Calculated properties

compound	symmetry	system	theory	remark	result
bare monoclinic-phase HfO₂ (001) substrate	-	B atom (in BF2; bonded to 2 F, and to 2 O of the surface) of reacted BF3 (split into BF2 (on Hf and O) and F (on Hf)), coverage 0.95 per nm²	r2SCAN ΔSCF on r2SCAN+rVV10 geometries	not checked against measurements; the surface is metastable, as it has a lower form; other products may be lower	E_B(B 1s) − E_B(B 1s of B bonded to 3 F in gas-phase BF₃) -3.70 eV; B 1s CLS in the initial-state approximation, relative to B bonded to 3 F in an isolated BF₃ molecule -0.86 eV; final-state effect on the B 1s core-electron binding energy shift from B bonded to 3 F in gaseous BF₃ -2.84 eV
neutral-water cleavage of the Si-Si bond in SiH₃-SiH₃, a cluster model for silicon, in the aqueous phase	-	4 further explicit waters, in pure water, associative path	ωB97M-V/C-PCM//B3LYP-D4	this method missed its lab check; in ωB97M-V/SMD it lies below a neighboring minimum, so is no barrier from that side	Gibbs free energy of the first transition state (Si-O bond formation and 2 H transfers) relative to the separated reactants at 25 °C 122.9 kJ/mol
gallium nitride (GaN)	-	Fe-F pair (Fe_{Ga}–Fᵢ), net spin 3 μB at charge +1 and 4 μB at charge 0, in a metastable form at charge 0	DD-r2SCAN	the same atoms are lower as another defect; may be a broken-symmetry spin state; the pair isn't bound at some charges	donor level (0/+1) above E_v 0.44 eV; donor level (0/+1) below E_c 3.25 eV
amorphous In-Zn oxide (In:Zn = 5:1)	-	In atom (neighbours O at 2.10, 2.12, 2.13, 2.14 and 2.37 Å; nearest metal In at 3.11 Å; 2.0 Å from the defect) with the most spin in its sphere at an O vacancy with one H 3.6 Å away (charge 0; as H on metal; the missing O was bonded to 4 In; the metals nearest to the vacant site are In at 2.0 Å, In at 2.2 Å, In at 2.4 Å, In at 2.5 Å and In at 3.5 Å)	HSE06 on r2SCAN geometries	not checked against measurements; a learned potential made the glass; it may ionize in a larger cell; this method's Ga and In couplings were 30 to 70% too small in two measured radicals; the isotropic part lacks core polarization; this form is never the stable one in HSE06	isotropic ¹¹⁵In HFCC 1558 MHz; smallest-magnitude principal value of the ¹¹⁵In hyperfine tensor 1505 MHz; ¹¹⁵In hyperfine coupling tensor principal component (intermediate in magnitude) 1508 MHz; ¹¹⁵In hyperfine coupling tensor principal component (largest in magnitude) 1660 MHz
gas-phase dissociative ionization e⁻ + Cr(CO)4(NCMe) → Cr(CO)3(NCMe) + CO⁺ + 2 e⁻	-	NCMe: acetonitrile	PBE0-D3(BJ)//ωB97X-D3(BJ)	not checked against measurements	thermodynamic threshold (T = 0 K) 15.38 eV
tetragonal SrTiO₃	-	Rh substitutional on Ti, net spin 2 μB at charge +1 and 1 μB at charge 0	DD-r2SCAN + one-dimensional multiphonon theory with HSE06 coupling	depends on the cell's size; may include a distortion of the host itself; from an extrapolated curve; other routes probably dominate; such values missed their lab check badly, and real capture can be far faster	direct MPE electron capture cross section at 300 K (initial charge +1) 3.7e-23 cm²
Al₂O₃ layer on the (0001) surface of Al₀.₂₅Ga₀.₇₅N	-	O atom (bonded to 3 Al at 1.74 to 1.90 Å; 2.2 Å from the defect's centre; 3.0 Å into the amorphous Al2O3 from the interface at the Ga face (0001) of Al0.25Ga0.75N) at an O vacancy (charge 0; 3.6 Å into the amorphous Al2O3 from the interface at the Ga face (0001) of Al0.25Ga0.75N) in a stack	r2SCAN ΔSCF on HSE06 geometries	atoms' shifts narrowly missed their lab check; one small model of the interface; the glass has partly ordered	O 1s chemical shift from the average binding energy in the bulk-like region of the amorphous Al₂O₃ in the absence of the defect -0.50 eV
reaction Al(CH3)(Cp)* → Al(CH3)* + (Cp)* on Al-terminated Ni2Al3(10-11)	-	-	optB88-vdW//rev-vdW-DF2	the same calculation in rev-vdW-DF2 missed its lab check	activation energy from the adsorbed reactant 0.17 eV
Ru2Al3	I4/mmm	free-standing 1.26 nm thick (101) film, 21 atomic layers, both faces Al-terminated and cut 0.58 Å above the next Al layer, 300 K, current along [010]	PBEsol on rescaled r2SCAN geometries	not checked against measurements	conductance per unit width in the ballistic limit 8.55 G₀/nm; area-normalized ballistic conductance 0.525 ×10¹⁵ S/m²; bulk-normalized ballistic conductance per area 1.07; ratio of electrical conductivity to that of the bulk for a common constant relaxation time 0.779
a-InGaZnO (In:Ga:Zn = 2:3:1)	-	Ga atom (with a share of the trapped electrons; neighbours O at 1.86, 1.90 and 1.93 Å; nearest metal In at 2.69 Å; 4.2 Å from the defect) at an O vacancy holding one H (charge -1; as H on metal; the missing O was bonded to 1 In, 1 Ga and 2 Zn; nearest metals Zn at 1.8 Å, Zn at 1.9 Å, Ga at 2.1 Å, In at 2.4 Å and In at 3.4 Å)	r²SCAN	such values missed their lab check; a learned potential made the glass; metals trap two of the electrons, and in HSE06 such forms are almost never as stable as charge +1	gallium-71 quadrupolar coupling C_Q -14.1 MHz; asymmetry η_Q of the quadrupole coupling tensor 0.54
monoclinic indium gallium zinc oxide (InGaZnO₄)	P2/m	N-N pair (N_{O}–N_{O}), Ga and Zn ordered in rows, charge +2, spin 1, on the O site with 2 Ga and 2 Zn at a mean 1.99 Å and the O site with 3 In and 1 Zn at a mean 2.12 Å, about C1 symmetry, nucleus: Zn with 3 O at 1.89 to 2.02 Å and 2 N at 2.01 to 2.19 Å, 2.01 Å from the atom with the most spin	PBEsol on HSE06 geometries	the ground state is unsure; the isotropic part lacks core polarization	isotropic hyperfine coupling constant of ⁶⁷Zn -6.05 MHz; ⁶⁷Zn anisotropic hyperfine constant b (A∥ = a + 2b) 3.22 MHz
zinc-blende SiGe	F-43m	Re on Si's site, an ordered alloy, charge 0, spin 1/2, about D2d symmetry, nucleus: Ge with 4 Si at 2.40 Å, 6.05 Å from the atom with the most spin, mean of 4 alike	r2SCAN on HSE06 geometries	-	N↑ − N↓ in the atom's Voronoi cell -0.003 electrons
bilayer of GaSe-type Ga2SSe (S-Ga-Ga-Se from the bottom) on GaS in AbbA CaaC stacking	-	sites lettered from the bottom, anions in capitals, strained to a common lattice	rev-vdW-DF2	not checked against measurements	calculated bandgap 1.84 eV
β-Si₃N₄	-	B-Ti pair (B_{Si}–Ti_{Si}), charge 0, spin 1/2, about Cs symmetry, nucleus: Si with 4 N at 1.73 to 1.76 Å, 3.21 Å from the atom with the most spin, mean of 2 alike	DD-PBE0 on HSE06 geometries	the isotropic part lacks core polarization	A_iso(²⁹Si) 4.82 MHz; anisotropic part b of the silicon-29 hyperfine interaction (where A∥ = a + 2b) -0.56 MHz
Si vacancy near the interface in a ZrO₂/SiO₂/Si(001) stack	-	7.2 Å into the Si from interface 1, the upper (001) face of Si against SiO2, at a site bonded to 4 Si, Fermi level at the VBM of Si, against Si	r²SCAN	one site in one model; not converged with the cell's size; not checked against measurements	E_form(q = -2) 4.88 eV
otherwise H-saturated Si(110)	-	reaction H2O(g) → OH* + H* (dissociative adsorption) at two top atoms that face each other across a trough (bare Si and bare Si), 1.25 nm² cell	rev-vdW-DF2//r2SCAN+rVV10	not checked against measurements	E_ads before reaction (negative = bound) -0.20 eV; reaction energy with the separated reactants as the zero of energy, to the product -2.80 eV
(111) face of bare rhodium	-	ordered monolayer of the amine C10H6F17N (R-NH2 → RNH2*, R = 1H,1H,2H,2H-perfluorodecyl), 2.3 molecules per nm², 1 per cell	rev-vdW-DF2	not checked against measurements	energy change per molecule on reaction of the gas with the uncoated surface (negative if energy is released) -1.90 eV; reaction energy per unit area relative to the uncoated surface and gas-phase molecules (negative = favorable) -4.4 eV/nm²; WF of the uncoated surface 5.46 eV
H interstitial in amorphous In-Ga-O (In:Ga = 1:2)	-	180-atom sample no. 2	HSE06 + transition-state theory with r2SCAN prefactors	a learned potential made the glass; the activation energy is too high, to judge by measurements	log₁₀(D / cm² s⁻¹) at 100 °C for E_F = E_CBM, including trapping at q = -1 -16.8; log₁₀(D / cm² s⁻¹) at 200 °C for E_F = E_CBM, including trapping at q = -1 -13.6; log₁₀(D / cm² s⁻¹) at 300 °C for E_F = E_CBM, including trapping at q = -1 -11.6; log₁₀(D / cm² s⁻¹) at 400 °C for E_F = E_CBM, including trapping at q = -1 -10.2
clean (111) surface of Ir	-	reaction OMe* → O* + CH3* (ligand's decomposition on a metal; following MeOH → OMe* + H), 1.02 nm² cell	r2SCAN+rVV10	-	Bader charge on the reacting C atom in the transition state 0.06 e; Bader charge on the reacting O atom in the transition state -0.82 e
cubic titanium carbide (TiC)	Fm3̄m	V_C–O complex, O next to 6 Ti	r²SCAN	rough, from a coarse k-mesh	defect relaxation volume -1.6 Å^3
LaF3(0001)	-	reaction La* + F* + CF3COOH(g) → La(CF3COO)* + HF(g) at a top La atom (originally bonded to 9 F), 1.33 nm² cell	r2SCAN+rVV10	not checked against measurements	reaction energy ΔE for taking up the ligand -0.27 eV
a-InGaZnO (In:Ga:Zn = 1:2:1)	-	O atom (bonded to 1 In and 2 Ga at 1.83 to 2.28 Å), defect-free, quenched sample 8	r²SCAN	such values missed their lab check; a learned potential made the glass	¹⁷O quadrupole coupling constant (C_Q) 4.55 MHz; asymmetry η_Q of the quadrupole coupling tensor 0.69
a-InGaZnO (In:Ga:Zn = 3:1:1)	-	H atom (neighbours In at 1.83 Å (which has 5 O), In at 1.97 Å (4 O); nearest O at 2.79 and 2.79 Å) at an O vacancy holding one H (charge 0; as H on metal; the missing O was bonded to 3 In; nearest metals In at 2.0 Å, In at 2.1 Å, In at 2.1 Å, Ga at 3.5 Å and In at 3.8 Å)	r²SCAN	not checked against measurements; a learned potential made the glass; it may ionize in a larger cell; this form is never the stable one in HSE06	Fermi contact term of the ¹H hyperfine interaction 96 MHz; ¹H A-tensor principal value (smallest by absolute value) 93.0 MHz; A_mid(¹H) (hyperfine principal value of intermediate magnitude) 94.0 MHz; largest-magnitude principal value of the ¹H hyperfine tensor 100 MHz
a-InGaZnO (In:Ga:Zn = 3:2:1)	-	O atom (neighbours Ga at 1.83 Å (which has 4 O), Zn at 2.00 Å (5 O), In at 2.38 Å (6 O), In at 2.38 Å (5 O); 2.33 Å from the defect) at an O vacancy (charge +2; the missing O was bonded to 1 In, 1 Ga and 2 Zn; nearest metals Ga at 2.3 Å, Zn at 2.3 Å, Zn at 2.5 Å, In at 2.6 Å and Zn at 3.1 Å)	LAK on r2SCAN geometries	such values missed their lab check; a learned potential made the glass; the sign means little, as η is near 1	¹⁷O quadrupole coupling constant (C_Q) 3.20 MHz; asymmetry η_Q of the quadrupole coupling tensor 0.91
gaseous RhCl(CO)	-	name: carbonylchlororhodium	G0W0@ωB97X-D3(BJ)//ωB97X-D3(BJ)	not checked against measurements; a ground state's spin is unsure	IE of occupied level 7, numbered from the top with degenerate levels merged 11.7 eV; IE of occupied level 8, numbered from the top with degenerate levels merged 12.1 eV; IE of occupied level 9, numbered from the top with degenerate levels merged 12.3 eV; IE of occupied level 10, numbered from the top with degenerate levels merged 12.5 eV; IE of occupied level 11, numbered from the top with degenerate levels merged 17.1 eV; IE of occupied level 12, numbered from the top with degenerate levels merged 20.1 eV
bare (100)-oriented germanium surface with asymmetric dimers in a primitive (2×2) pattern	-	P atom (in Cl2P; bonded to 2 Cl, and to Ge of the surface) of reacted PCl3 (split into Cl2P (on Ge) and Cl (on Ge)), coverage 0.78 per nm²	r2SCAN on r2SCAN+rVV10 geometries	other products may be lower; less sure, as electrons probably drifted into a level that the hole pulls down	net Bader charge of the core-ionized phosphorus atom, core-hole charge included 0.42 e; increase in the adsorbate's Bader electron population with the core hole (an overestimate of the charge transfer) 0.65
CCHCHCCCHCHC adsorbed on Pt(111)	-	-	rev-vdW-DF2	-	shortest C-Pt distance (adsorbate C, surface Pt) 1.97 Å; longest intra-adsorbate C-C bond length 1.44 Å
a-Ga-Zn-O (cation ratio Ga:Zn = 1:2)	-	O atom (bonded to 3 Ga; 2.47 Å from the defect) at an O vacancy holding one H (charge -1; as H on metal; the missing O was bonded to 1 Ga and 2 Zn; nearest metals Zn at 1.3 Å, Zn at 2.0 Å, Ga at 2.7 Å, Ga at 3.2 Å and Ga at 3.4 Å)	HSE06 on r2SCAN geometries	such values missed their lab check; a learned potential made the glass; metals trap two of the electrons, and in HSE06 such forms are almost never as stable as charge +1	¹⁷O quadrupole coupling constant (C_Q) 6.66 MHz
clean NiSi(010) (Pnma setting, b the shortest axis)	-	surface Ni atom (bonded to 4 Si, and to 2 C of the adsorbate; 0.1 Å above the adsorbate-free surface's top heavy atom) beside intact adsorbed RuCp2, coverage 0.89 per nm²	r2SCAN ΔSCF on r2SCAN+rVV10 geometries	its lab check passed, but had no case like this; the thin slab distorts; the surface is metastable, as it has a lower form; partly dissociated, with a bond stretched by over 18%; its calibration, in a metal, may not carry over	E_B(Ni 2p3/2) (E_F = 0, calibrated to one experimental line) 853.00 eV
orthorhombic rhodium silicide (RhSi)	Pnma	W diffusion by exchange with a vacancy, on Rh's site, paired with a vacancy of Rh, axes b < a < c	r²SCAN	not checked against measurements; an upper bound; activation energies built on it missed their lab check	migration energy along [010] 2.84 eV; in-plane (001) migration barrier, upper bound 3.00 eV; upper-bound activation energy for migration in three dimensions 3.68 eV; highest saddle-point energy for solute jumps, relative to the most stable solute–vacancy pair 2.46 eV
Ge-O bond-breaking reaction in wet etching of Ge silicate by aqueous H₃PO₄ (cluster model GeF₃-OSi(OH)₃)	-	3 further explicit waters, etchant at 1 mol/L, associative path	PBE0-D3(BJ)/SMD//B3LYP-D4	this method missed its lab check; the change with temperature is unreliable	log10 of the pseudo-first-order Eyring rate constant per bond in s⁻¹ at 80 °C and 1 mol/L etchant 5.4; log10 of the pseudo-first-order Eyring rate constant per bond in s⁻¹ at 160 °C and 1 mol/L etchant 6.7
polar o-ZrO₂ with 3.12% of the cations replaced by Zn and 1.56% of the O sites left vacant as compensation	-	(111) film at -2% biaxial strain, one quasi-random Zr31ZnO63 cell, uniform polarization reversal with oxygen crossing the cation planes, through Pbcm	HSE06 on r2SCAN+rVV10 geometries	-	calculated bandgap (at the transition state) 4.85 eV